| formula | symmetry | system | method | remark | result |
|---|---|---|---|---|---|
| c-In₂O₃ | - | Na atom occupying an In lattice site, Wyckoff 24d, x = 0.28, y = 0, z = 0.25 | r²SCAN with HSE06 band edges | further charges may be stable | transition level above valence band (0/-1) 1.39 eV; transition level below conduction band (0/-1) 1.20 eV; transition level above valence band (-1/-2) 1.58 eV; transition level below conduction band (-1/-2) 1.01 eV |
| K₂Ge(IO₃)₆ | R-3 | O vacancy, at (0.06, 0.54, 0.12), Wyckoff 18f, μi from equilibrium with the crystal's decomposition phases | r²SCAN with HSE06 band edges | further charges may be stable | formation energy with Fermi level in mid gap 1.33 eV |
| (1 0 1) Ga₂SnTe surface | I-42d | terminated by half a layer of Ga, with Te beneath, from the bulk band edges | r²SCAN+rVV10 | - | ionization potential 4.58 eV |
| HgCdTe₂ | P3m1 | - | r²SCAN+rVV10 | - | volume 34.7 Å³/atom |
| AgAuCl4 | C2/c | Ag on Au's site | r²SCAN+rVV10 with HSE06 band edges | further charges may be stable | unpaired electrons (charge 0) 0.00; unpaired electrons (charge -1) 1 |
| Sb₈Te₉ | R-3m | dilute Sc impurity | r²SCAN+rVV10 | it replaces Sb | heat of solution at saturation 0.12 eV; change of volume -3.8 Å³ per solute atom |
| Mn2Co2Al7 | C2/m | dilute Si solute | r2SCAN | it replaces Al | heat of solution at saturation 0.11 eV; change of volume -3.9 Å³ per solute atom; solute moment 0.1 μB |
| (1 0 0) Y₂SnTe₄ surface | C2/m | terminated by half a layer of Sn, with Te beneath | r²SCAN+rVV10 | - | surface energy 0.23 J/m2 |
| Cu₂BeSnSe₄ | I-4 | H in an interstitial position | r²SCAN with HSE06 band edges | - | transition level above valence band (+1/-1) 0.95 eV; transition level below conduction band (+1/-1) 0.24 eV |
| Zr₂Si | I4/mcm | neutral Zr vacancy, Zr-rich | r2SCAN | - | unrelaxed formation energy 4.58 eV |
| WMoSe₄ | P-3m1 | Se vacancy, 2d position, fractional coordinates 1/3, 2/3, 0.44, growth conditions that best promote this defect | r²SCAN+rVV10 with HSE06 band edges | - | formation energy with Fermi level at valence band top (charge 0) 2.15 eV; formation energy with Fermi level at valence band top (charge -1) 3.04 eV |
| (0 0 1) BaSb₂ surface | P2₁/m | terminated by half a layer of Ba, with Sb beneath | r²SCAN+rVV10 | - | work function 2.13 eV |
| (0 0 1) MgV₂O₅ surface | Cmcm | O-terminated, with V beneath, from the bulk band edges | HSE06 | - | ionization potential 6.41 eV |
| α-V₂O₅ | - | S atom occupying an O lattice site, site multiplicity 4, Wyckoff letter e, coordinates 0.25 0.1 0.49 | r²SCAN+rVV10 with HSE06 band edges | further charges may be stable | emission width at 300 K (hole capture at charge +2) 0.63 eV |
| AuOF | R-3 | F vacancy | DD-RSH-CAM | - | transition level above valence band (+1/0) 2.29 eV; transition level below conduction band (+1/0) 2.92 eV; transition level above valence band (0/-1) 4.24 eV; transition level below conduction band (0/-1) 0.97 eV |
| MgZnSe₂ | Pmn2₁ | Co atom occupying a Mg lattice site | r²SCAN+rVV10 with HSE06 band edges | - | transition level above valence band (+1/0) 0.18 eV; transition level below conduction band (+1/0) 2.83 eV; transition level above valence band (0/-1) 2.69 eV; transition level below conduction band (0/-1) 0.32 eV |
| (1 0 2) GdBi₂O₄I surface | P4/mmm | O-terminated, with O and GdBi₂I beneath | r2SCAN | - | outer atoms move out from slab middle (O) -0.32 Å |
| ZnTi(BO₃)₂ | P2₁/c | Be atom occupying a B lattice site, at the allowed chemical potentials that minimize its formation energy | r²SCAN with HSE06 band edges | - | formation energy with Fermi level in mid gap 1.20 eV |
| orthorhombic Sr₂Si | - | Li in an interstitial position, at the allowed chemical potentials that minimize its formation energy | r²SCAN with HSE06 band edges | - | formation energy with Fermi level in mid gap 0.53 eV |
| HfZrO₄ | Pc | Y atom occupying a Hf lattice site adjacent to a Ga atom occupying a Hf lattice site, ordered alloy phase | HSE06 | the host may rearrange around Ga_Hf–Y_Hf(+1); the host may rearrange around Ga_Hf(+1) | binding energy (positive if they attract) (Ga_Hf(+1) + Y_Hf(0) → Ga_Hf–Y_Hf(+1)) 0.94 eV |
| (1 0 2) chalcopyrite AgAlSe₂ surface | - | Se-terminated, with Ag₂Al₂Se₂ beneath | r2SCAN | - | surface energy 0.47 J/m2 |
| (1 0 1) ZnMo₂O₇ surface | P2₁ | O-terminated, with O and Mo beneath, from the bulk band edges | HSE06 | - | ionization potential 9.92 eV |
| monoclinic HfO₂ | P2₁/c | Nb atom occupying a Hf lattice site adjacent to a Mg atom occupying a Hf lattice site | r2SCAN | - | metastable transition level above valence band (0/-1) 0.17 eV |
| Cu₂Ga₂SeS₃ | C2 | small hole polaron | r2SCAN | no self-trapped carrier was found | trapping energy 0.00 eV |